| compound | symmetry | theory | result |
|---|---|---|---|
| Co2GePY | I4mm, tetragonal | DFT-r2SCAN | log moment slope with log volume 1.40; hydrostatic bulk modulus 142 GPa |
| olivine-type Mg2S4Sn | - | DFT-r2SCAN | electron density of states mass 1.6 m_e; effective density of conduction states at 300 K 4.9e+19 per cm³; distance to the next conduction band 0.00 eV; hole mass 1.8 m_e; hole density of states mass 3.1 m_e; effective density of valence states at 300 K 1.4e+20 per cm³ |
| CuNaScTe3 | P2_1/m, monoclinic | r²SCAN+rVV10 | plasma frequency 2.59 eV; rms Fermi velocity 4.64 ×10⁵ m/s; resistivity times mean free path 37.1 ×10⁻¹⁶ Ω m²; lowest plasma frequency 0.44 eV; highest plasma frequency 3.45 eV; resistivity times mean free path along best axis 21.0 ×10⁻¹⁶ Ω m² |
| H6HfRb2 | Ama2, orthorhombic | r²SCAN+SOC | valence spin splitting 0.00 meV; conduction spin splitting 8 meV; conduction spin splitting coefficient α 0.20 eV Å |
| CsF6NaSe | P312, trigonal | DFT-r2SCAN | nearest neighbours (Se–F) 1.95 Å; nearest neighbours (Na–F) 2.30 Å; nearest neighbours (Cs–F) 3.00 Å |
| Ru3Y5 | I4/mcm, tetragonal | DFT-r2SCAN | absorption of a small sphere in water (400 to 700 nm) 12 μm²/μm³; absorption of a small sphere in water (700 to 1350 nm) 4.5 μm²/μm³ |
| ScCrCo2Sb2 | Pmn21 | DFT-r2SCAN | bulk modulus 97 GPa |
| iron trigallide | P4_2/mnm, tetragonal | r²SCAN shifted to the HSE06 gap | calculated onset above band gap 0.62 eV; onset of direct absorption at 10 per μm 1.68 eV; direct absorption at 589 nm 21 per μm; efficiency of an ideal solar cell 0.5 μm thick by direct absorption 15.9 % |